{"formula": "BaBe2As2", "sg": "I4/mmm", "xc": "mBEEF", "me* [m0]": 0.50}
{"formula": "Al₄AsSb₃", "sg": "P3m1, trigonal", "xc": "r²SCAN", "me* [m0]": 0.14}
{"formula": "InYBr₆", "sg": "C2, monoclinic", "xc": "r2SCAN+D3(BJ)", "me* [m0]": 0.76}
{"formula": "MnScCsCl₆", "sg": "P312, trigonal", "xc": "r²SCAN", "remark": "doubtful", "me* [m0]": 4.07}
{"formula": "Ba2TiMnO6", "sg": "Fm-3m", "xc": "PBEsol", "remark": "not the ground state; doubtful", "me* [m0]": 0.58}
{"formula": "TaBa₂RbO₅", "sg": "Immm, orthorhombic", "xc": "LDA", "me* [m0]": 1.36}
{"formula": "HfNa₂BaSe₃S", "sg": "Cm, monoclinic", "xc": "BEEF-vdW", "me* [m0]": 0.97}
{"formula": "ZnCrO4", "sg": "P2/c", "xc": "r²SCAN", "me* [m0]": 1.11}
{"formula": "Cd2Zn4S3Se3", "sg": "P3m1", "xc": "mTASK", "me* [m0]": 0.21}
{"formula": "CdCu₂GeS₂Te₂", "sg": "Fmm2, orthorhombic", "xc": "LAK", "remark": "doubtful", "me* [m0]": 0.29}
{"formula": "Cu3VS3Se", "sg": "R3m", "xc": "r2SCAN+SOC", "me* [m0]": 1.76}
{"formula": "MgCaH₂N₂", "sg": "Pnnm, orthorhombic", "xc": "SOGGA", "me* [m0]": 0.27}
{"formula": "CdZn₃Be₂Se₂Te₄", "sg": "C2, monoclinic", "xc": "PBEsol", "me* [m0]": 0.13}
{"formula": "MoCs₂OF₅", "sg": "I4mm, tetragonal", "xc": "PBEsol", "me* [m0]": 4.96}
{"formula": "LaLi₂AgP₂", "sg": "P3̄m1, trigonal", "xc": "HSE06", "me* [m0]": 0.21}
{"formula": "Mg4SnS3Se2", "sg": "Imm2", "xc": "LDA", "me* [m0]": 0.31}
{"formula": "Li3PSe4", "sg": "I-42m", "xc": "optPBE-vdW", "me* [m0]": 1.03}
{"formula": "Rb2Mg2H4ClF", "sg": "I4/mmm", "xc": "PBEsol", "me* [m0]": 0.37}
{"formula": "Al₂Se₂ClBr", "sg": "Cm, monoclinic", "xc": "r2SCAN+D3(BJ)", "me* [m0]": 0.43}
{"formula": "NaK₃S₄O₁₀", "sg": "Pm, monoclinic", "xc": "r²SCAN", "remark": "doubtful", "me* [m0]": 3.10}
{"formula": "Bi₂Mg₂S₄IBr", "sg": "Cm, monoclinic", "xc": "PBEsol", "me* [m0]": 0.36}
{"formula": "Ag2ZnGeTe4", "sg": "I-4", "xc": "r²SCAN", "me* [m0]": 0.06}
{"formula": "BiHgSbF₈", "sg": "Cm, monoclinic", "xc": "AM05", "me* [m0]": 1.49}
{"formula": "BaLaCuS2Te", "sg": "Cmcm", "xc": "PBEsol+D3", "me* [m0]": 0.72}